compound & space group & functional & remark & mean electron effective mass [m_e] \\
\hline
Cs$_2$K$_3$NaH$_4$Br$_2$ & Amm2, orthorhombic & LDA & - & 0.66 \\
Ge$_5$S$_2$Se$_3$ & I4/mmm, tetragonal & BEEF-vdW & doubtful: the gap is so narrow that the bands may be inverted & 0.17 \\
Rb2HgSiSe4 & I-42m & HISS & - & 0.31 \\
SrPbLaTaO$_6$ & Cm, monoclinic & mBJ & doubtful & 1.79 \\
Li4SrN2 & I41/amd & GGA-PBEsol & - & 0.27 \\
Ba$_4$SbI$_2$Cl$_3$ & Cm, monoclinic & GGA-PBEsol & - & 0.46 \\
TiRhAs & F-43m & SCAN & - & 0.61 \\
AgSb$_3$O$_6$ & P2/m, monoclinic & AM05 & doubtful & 0.74 \\
YSeF & P-6m2, hexagonal & LDA & - & 0.25 \\
NaSnAs & P3m1 & r²SCAN & - & 0.24 \\
MgScNS & P4/mmm, tetragonal & GGA-PBEsol & - & 0.34 \\
Rb$_2$BiSbO$_4$ & C2, monoclinic & GGA-PBEsol & - & 0.96 \\
AgCuBi$_2$S$_2$Te$_2$ & C2, monoclinic & HISS & - & 0.42 \\
TlLiZn$_3$O$_4$ & Cm, monoclinic & LDA & - & 0.59 \\
Al$_5$P$_4$Sb & Imm2, orthorhombic & LMBJ & - & 0.37 \\
CaLaAsSe & R3m, rhombohedral & TASK & - & 0.39 \\